Ru2Ir in P-3m1, (10-10) surface, slab thickness = 7.0 Å | PBEsol | work function: 5.15 eV